an As vacancy with added H near the interface of Al2O3 on As-terminated In0.5Ga0.5As(001), 1.1 Å into the In0.5Ga0.5As from interface 1, the upper As-terminated (001) face of In0.5Ga0.5As against Al2O3 / HSE06 (remark: one site in one model; one charge is only metastable; its depth differs with its charge; this method missed its lab check) / defect transition level (+2/0) above EV of In0.5Ga0.5As: 0.77 eV / defect transition level (+1/0) above EV of In0.5Ga0.5As: 0.77 eV
a Ga vacancy near the interface of pseudomorphic In0.5Ga0.5As on InP(001), 8.1 Å into the In0.5Ga0.5As from interface 1, at a site bonded to 4 As / HISS (remark: one site in one model; a metastable level in HSE06; the defect moves or rebonds away from this site; a broken-symmetry spin state; the same calculation in HSE06 missed its lab check) / defect transition level (0/-1) above EV of In0.5Ga0.5As: 0.60 eV
an As vacancy near the interface of pseudomorphic In0.5Al0.5As on In0.5Ga0.5As(001), 8.1 Å into the In0.5Al0.5As from interface 2, at a site bonded to 2 Al + 2 In / TASK (remark: one site in one model; a metastable level in HSE06; the same calculation in HSE06 missed its lab check) / defect transition level (+1/0) above EV of In0.5Ga0.5As: 0.79 eV / defect transition level (0/-1) above EV of In0.5Ga0.5As: 0.54 eV